DFT results

Compound  Symmetry  Case  Theory  Result
ordered SrTe₀.₁S₀.₁Se₀.₈  Cmmm, #65  -  DFT (PBEsol)  E_f -2.03 eV atom⁻¹
LaPtAuAl5  Imm2  (010) surface, 10.9 Å film  DFT (PBEsol)  calculated energy band gap 0.00 eV